* wurtzite-phase Al0.67Sc0.33N(0001) layer between two molybdenum (110) contacts held at the same potential, 8 cation planes thick, ordered alloy with zigzag chains of the rarer cation, bcc Mo strained to fit the film, abrupt single-domain model, with 2/3 N added for each outermost cation at its top interface, polarized away from the top interface, at the interface that the polarization points away from: r²SCAN+rVV10 (remark: not checked against measurements; an electrode reconstructed) surface density of contacts between the film's Sc and the electrode's Mo 14.5 per nm², length of the shortest contact between scandium in the film and molybdenum in the electrode 2.95 angstrom, avg. contact length, film Sc to electrode Mo 3.42 angstrom